First-principles data

At the optB88-vdW//rev-vdW-DF2 level, Si2Cl6 adsorbed on Ni/Si-terminated NiSi(111) precovered with 0.6 iPr-dad per nm² (1.54 nm² cell, iPr-dad: 1,4-diisopropyl-1,4-diazabutadiene) (remark: the same calculation in rev-vdW-DF2 missed its lab check on clean surfaces) shows an adsorption energy ΔE_ads (exothermic negative) of -0.88 eV.
At the vdW-DF2 level, adsorbed SiH2Cl2 on clean TiC(100) (coverage 0.82 per nm², intact) (remark: the same calculation in r2SCAN+rVV10 missed its lab check; at best metastable, as a reacted form is lower in r2SCAN+rVV10) shows an adsorbate binding energy Eb (more negative = stronger binding) of -0.82 eV.
At the optB88-vdW//rev-vdW-DF2 level, Mo((CH3)3CN)2(N(CH3)2)2 adsorbed on Mo(321) precovered with 5.4 CO per nm² (1.67 nm² cell) (remark: the same calculation in rev-vdW-DF2 missed its lab check on clean surfaces) shows an adsorption energy ΔE_ads (exothermic negative) of -3.52 eV.
According to RPBE-D3//r2SCAN+rVV10, pyridine adsorbed on bare α-Al2O3(1-102) (coverage 0.82 per nm², intact) has an adsorbate binding energy Eb (more negative = stronger binding) of -1.60 eV.
According to optB88-vdW//rev-vdW-DF2, Ru(C6H6)(chd) adsorbed on Al-terminated RuAl(100) precovered with 1.9 CH3CH(CH2)CH3 per nm² (1.61 nm² cell, chd: 1,3-cyclohexadiene) (remark: the same calculation in rev-vdW-DF2 missed its lab check on clean surfaces) has an adsorption energy ΔE_ads (exothermic negative) of -0.98 eV.
At the ωB97M-V//r2SCAN+rVV10 level, WF6 adsorbed on α-cristobalite SiO2(101) with 4.9 NH2 per nm² (coverage 0.61 per nm², intact) (remark: not checked against measurements; the surface is metastable, as it has a lower form) shows an adsorbate binding energy Eb (more negative = stronger binding) of -0.89 eV.
At the optB88-vdW//rev-vdW-DF2 level, H2O2 adsorbed on Rh(111) precovered with hexafluoroacetylacetonate at 1.3 per nm² (1.57 nm² cell, hfac: hexafluoroacetylacetonate) (remark: the same calculation in rev-vdW-DF2 missed its lab check on clean surfaces; an adsorbed state may be short-lived) shows an adsorption energy ΔE_ads (exothermic negative) of -1.09 eV.
According to HSE06-D3//r2SCAN+rVV10, MeSH adsorbed on Si(111), with one H on each top Si atom (coverage 0.87 per nm², intact) (remark: not checked against measurements) has an adsorbate binding energy Eb (more negative = stronger binding) of -0.28 eV.
At the rev-vdW-DF2 level, HfCp2Cl2 adsorbed on Si-terminated HfSi(210) (axes b < c < a) (remark: this method missed its lab check) shows an adsorption energy ΔE_ads (exothermic negative) of -1.95 eV and a formation energy taking Hf(s), CH4(g), HCl(g) and H2(g) as the reference states of 4.77 eV.
At the HSE06-D3//r2SCAN+rVV10 level, HCOOH adsorbed on bare monoclinic HfO2(001) (coverage 0.95 per nm², intact) (remark: the surface is metastable, as it has a lower form; at best metastable, as a reacted form is lower in r2SCAN+rVV10; a bond of the surface opens) shows an adsorbate binding energy Eb (more negative = stronger binding) of -2.88 eV.
According to optB88-vdW//rev-vdW-DF2, SiH2Cl2* on NbSi2(10-12) (Si-terminated) with 16.3 F per nm² pre-adsorbed (1.53 nm² cell) (remark: the same calculation in rev-vdW-DF2 missed its lab check on clean surfaces; the surface itself rearranges; the layer rearranges into a lower form than its reference; it may split as it lands; may include a further rebuilding of the surface) has an adsorption energy ΔE_ads (exothermic negative) of -0.52 eV.
At the optB88-vdW//rev-vdW-DF2 level, Rh(CH2CHCH2)(CO)2/RhSi(011) (MnP-type, b < a < c setting, Si-terminated) with 12.6 Si/nm² preadsorbed (1.58 nm² cell) (remark: the same calculation in rev-vdW-DF2 missed its lab check on clean surfaces; an adsorbed state may be short-lived; the search may have missed a lower arrangement of the layer) shows an adsorption energy ΔE_ads (exothermic negative) of -1.95 eV and an adsorption energy difference from the bare surface (positive if weaker) of 0.78 eV.
At the r2SCAN+rVV10//rev-vdW-DF2 level, RhF6 adsorbed on Al/Rh-terminated RhAl(110) precovered with 15.8 Rh per nm² (1.01 nm² cell) (remark: the same calculation in rev-vdW-DF2 missed its lab check on clean surfaces; the surface itself rearranges; may include the slab's own magnetism; the program warned about an electronic state) shows an adsorption energy ΔE_ads (exothermic negative) of -5.11 eV.
According to HSE06-D3//r2SCAN+rVV10, InMe3 adsorbed on bare Ge(111), with adatoms and rest atoms (2×2) (coverage 0.60 per nm², intact) (remark: the same calculation in r2SCAN+rVV10 missed its lab check; at best metastable, as a reacted form is lower in r2SCAN+rVV10) has an adsorbate binding energy Eb (more negative = stronger binding) of -1.06 eV.
According to RPBE//rev-vdW-DF2, HI adsorbed on the mixed aluminum/cobalt-terminated (110) face of CoAl already covered with 3.3 iodine atoms per square nanometer (0.91 nm² cell) (remark: the same calculation in rev-vdW-DF2 missed its lab check on clean surfaces) has an adsorption energy ΔE_ads (exothermic negative) of -0.13 eV and an adsorption energy difference from the bare surface (positive if weaker) of 0.01 eV.
According to optB88-vdW//rev-vdW-DF2, Mo(C6H6)2 adsorbed on the Si-terminated Mo5Si3(110) surface (remark: the same calculation in rev-vdW-DF2 missed its lab check) has an adsorption energy ΔE_ads (exothermic negative) of -1.20 eV and a formation energy E_f with respect to solid molybdenum and gaseous CH4 and H2 of 12.93 eV.
According to rev-vdW-DF2, CH3CH(CH3)OH adsorbed on Ru(0001) precovered with 1.3 hfac per nm² (1.59 nm² cell, hfac: hexafluoroacetylacetonate) (remark: this method missed its lab check on clean surfaces) has an adsorption energy ΔE_ads (exothermic negative) of -1.40 eV.
According to r2SCAN+rVV10//rev-vdW-DF2, O3 on Cp-precovered Ir(211) (1.6 Cp/nm²) (1.82 nm² cell) (remark: the same calculation in rev-vdW-DF2 missed its lab check on clean surfaces; includes a transfer of charge that depends on the cell, and is probably overstated; an adsorbed state may be short-lived; only a state on top of the layer, and a chemisorbed one may have been missed; it may split as it lands) has an adsorption energy ΔE_ads (exothermic negative) of -0.82 eV.
At the RPBE-D3//r2SCAN+rVV10 level, SiH2I2 adsorbed on fluorinated anatase TiO2(101), with 5.2 terminal F and 5.2 bridging F per nm² (coverage 0.86 per nm², intact) (remark: not checked against measurements; at best metastable, as a reacted form is lower in r2SCAN+rVV10) shows an adsorbate binding energy Eb (more negative = stronger binding) of -0.43 eV.
According to rev-vdW-DF2, Ti(N(CH3)2)2Cl2 adsorbed on Si-terminated C54-TiSi2(111) precovered with 8.8 Si per nm² (1.36 nm² cell) (remark: this method missed its lab check on clean surfaces) has an adsorption energy ΔE_ads (exothermic negative) of -0.86 eV.
At the RPBE//rev-vdW-DF2 level, SiH2Cl2 adsorbed on Ru/Si-terminated CsCl-type RuSi(110) precovered with 3.1 PF3 per nm² (0.97 nm² cell) (remark: the same calculation in rev-vdW-DF2 missed its lab check on clean surfaces; it may split as it lands) shows an adsorption energy ΔE_ads (exothermic negative) of 0.06 eV.
At the HSE06-D3//r2SCAN+rVV10 level, HCOOH on fluorinated bixbyite Y2O3(111) (3.1 bridging F/nm²) (coverage 0.52 per nm², intact) (remark: not checked against measurements; at best metastable, as a reacted form is lower in r2SCAN+rVV10) shows an adsorbate binding energy Eb (more negative = stronger binding) of -1.42 eV.
According to r2SCAN+rVV10, ZnEt2 adsorbed on fluorinated wurtzite ZnO(0001), with 5.6 bridging F per nm² (coverage 0.92 per nm², intact) (remark: not checked against measurements; the slab has an unscreened polarization field; a bond of the surface opens) has an adsorbate binding energy Eb (more negative = stronger binding) of -1.78 eV.
At the vdW-DF2 level, SiHCl3 adsorbed on θ-TaN(0001) terminated by a complete layer of NH at the sites of the next N (coverage 1.12 per nm², intact) (remark: not checked against measurements; an idealized termination) shows an adsorbate binding energy Eb (more negative = stronger binding) of -0.39 eV.
At the r2SCAN+rVV10//rev-vdW-DF2 level, CH4 adsorbed on Si-terminated PtSi(011) (axes b < a < c) precovered with 3.8 CH3 per nm² (1.58 nm² cell) (remark: the same calculation in rev-vdW-DF2 missed its lab check on clean surfaces) shows an adsorption energy ΔE_ads (exothermic negative) of -0.19 eV and an adsorption energy difference from the bare surface (positive if weaker) of -0.03 eV.
At the optB88-vdW//rev-vdW-DF2 level, SiH2Cl2 on the CO-modified Mo3Si(110) slab (silicon termination, initial CO surface density 3.0 per nm²) (1.35 nm² cell) (remark: the same calculation in rev-vdW-DF2 missed its lab check on clean surfaces; an adsorbed state may be short-lived; it may split as it lands) shows an adsorption energy ΔE_ads (exothermic negative) of -1.35 eV and an adsorption energy difference from the bare surface (positive if weaker) of 0.09 eV.
According to HSE06-D3//r2SCAN+rVV10, RuO4 on GaN(0001) with 75% of top Ga sites capped by OH and 25% by H2O (coverage 0.95 per nm², intact) (remark: not checked against measurements; the slab has an unscreened polarization field; the surface is metastable, as it has a lower form) has an adsorbate binding energy Eb (more negative = stronger binding) of -0.45 eV.
At the r2SCAN+rVV10//rev-vdW-DF2 level, Co(tmeda)Cl2 adsorbed on Si-terminated CoSi2(111) precovered with 8.1 H per nm² (1.49 nm² cell, tmeda: tetramethylethylenediamine) (remark: the same calculation in rev-vdW-DF2 missed its lab check on clean surfaces; an adsorbed state may be short-lived; it may split as it lands; the layer has a lower arrangement that the search missed) shows an adsorption energy ΔE_ads (exothermic negative) of -2.17 eV.
According to RPBE-D3//r2SCAN+rVV10, Zr(NEtMe)4 adsorbed on a free monolayer of WS2 (coverage 0.72 per nm², intact) (remark: not checked against measurements) has an adsorbate binding energy Eb (more negative = stronger binding) of -1.01 eV.
At the RPBE-D3//r2SCAN+rVV10 level, Ru(EtCp)2 adsorbed on hydroxylated β-Ga2O3(010), with 5.8 terminal OH and 5.8 bridging OH per nm² (coverage 0.73 per nm², intact) (remark: not checked against measurements) shows an adsorbate binding energy Eb (more negative = stronger binding) of -0.95 eV.
At the HSE06-D3//r2SCAN+rVV10 level, acetylacetone (enol) adsorbed on fluorinated MgO(111), with 13.1 bridging F per nm² (coverage 1.09 per nm², intact) (remark: not checked against measurements) shows an adsorbate binding energy Eb (more negative = stronger binding) of -0.62 eV.
According to optB88-vdW//rev-vdW-DF2, atomic F on tetragonal-phase WSi2(112), Si termination, precovered by 16.9 F per nm² (1.24 nm² cell) (remark: the same calculation in rev-vdW-DF2 missed its lab check on clean surfaces; the surface itself rearranges; the layer rearranges into a lower form than its reference; the layer has a lower arrangement that the search missed; may include a further rebuilding of the surface) has an adsorption energy ΔE_ads (exothermic negative) of -4.55 eV and an adsorption energy difference from the bare surface (positive if weaker) of 1.08 eV.